Simulation summary

When F at an interstitial site (Fᵢ) in Mo (Im3̄m) (ground-state configuration, F adjacent to 4 Mo) is calculated with r2SCAN meta-GGA, the shortest F-Mo interatomic distance is 2.03 Å and the distance between the F atom and the closest Mo site of the perfect lattice is 1.76 Å.